CsCl-type TlY
functional: r²SCAN
450 nm reflectance: 60 %
550 nm reflectance: 64 %
633 nm reflectance: 62 %
650 nm reflectance: 61 %

Ga4Rh2Ca3 in No. 12
functional: r²SCAN
450 nm reflectance: 51 %
550 nm reflectance: 58 %
633 nm reflectance: 58 %
650 nm reflectance: 58 %

ordered Mg7Ga0.5Al0.5 in No. 38
functional: r²SCAN
450 nm reflectance: 90 %
550 nm reflectance: 89 %
633 nm reflectance: 89 %
650 nm reflectance: 89 %

Au4Ag2Pt in No. 12
functional: r²SCAN
450 nm reflectance: 53 %
550 nm reflectance: 62 %
633 nm reflectance: 67 %
650 nm reflectance: 68 %